First-principles data

## Pd5Zn2In (No. 55)
r2SCAN results
Pd 4d partial density of states at the Fermi level per eV per Pd atom: 0.18
Zn 3d partial density of states at the Fermi level per eV per Zn atom: 0.009
In 5s partial density of states at the Fermi level per eV per In atom: 0.046
In 5p partial density of states at the Fermi level per eV per In atom: 0.41

## TiV4Al (No. 65)
r2SCAN results
Ti 3d partial density of states at the Fermi level per eV per Ti atom: 0.85
V 3d partial density of states at the Fermi level per eV per V atom: 0.75
Al 3p partial density of states at the Fermi level per eV per Al atom: 0.21

## Ni2Rh3Pt4 (C2/m)
r2SCAN results
Ni 3d partial density of states at the Fermi level per eV per Ni atom: 1.27
Rh 4d partial density of states at the Fermi level per eV per Rh atom: 1.30
Pt 5d partial density of states at the Fermi level per eV per Pt atom: 0.87

## YMo2Ge2C (No. 123)
r2SCAN results
Y 4d partial density of states at the Fermi level per eV per Y atom: 0.36
Mo 4d partial density of states at the Fermi level per eV per Mo atom: 0.92
Ge 4s partial density of states at the Fermi level per eV per Ge atom: 0.024
Ge 4p partial density of states at the Fermi level per eV per Ge atom: 0.20
C 2p partial density of states at the Fermi level per eV per C atom: 0.21

## Ca3AgAu2 (Cmmm)
r2SCAN results
Ca 3d partial density of states at the Fermi level per eV per Ca atom: 0.75
Ag 4d partial density of states at the Fermi level per eV per Ag atom: 0.032
Au 5d partial density of states at the Fermi level per eV per Au atom: 0.049

## Cr6RuSi (No. 200)
r2SCAN results
Cr 3d partial density of states at the Fermi level per eV per Cr atom: 0.20
Ru 4d partial density of states at the Fermi level per eV per Ru atom: 0.20
Si 3p partial density of states at the Fermi level per eV per Si atom: 0.053

## Zn11AlSn (No. 12)
r2SCAN results
Zn 3d partial density of states at the Fermi level per eV per Zn atom: 0.007
Al 3p partial density of states at the Fermi level per eV per Al atom: 0.31
Sn 5s partial density of states at the Fermi level per eV per Sn atom: 0.029
Sn 5p partial density of states at the Fermi level per eV per Sn atom: 0.29

## ZrNi6In (No. 123)
r2SCAN results
Zr 4d partial density of states at the Fermi level per eV per Zr atom: 0.13
Ni 3d partial density of states at the Fermi level per eV per Ni atom: 0.69
In 5s partial density of states at the Fermi level per eV per In atom: 0.023
In 5p partial density of states at the Fermi level per eV per In atom: 0.086